{"formula": "bare (110)-oriented molybdenum surface", "case": "surface Mo atom (bonded to 10 Mo, and to N and C of the adsorbate; 0.1 Å above the adsorbate-free surface's top heavy atom) beside intact adsorbed 1,2,4-triazole, adsorption density 0.89 nm⁻²", "xc": "r2SCAN on r2SCAN+rVV10 geometries", "net Bader charge of the molybdenum atom in the ground state [e]": 0.35, "Bader charge of Mo with the core hole (hole charge included) [e]": -0.10}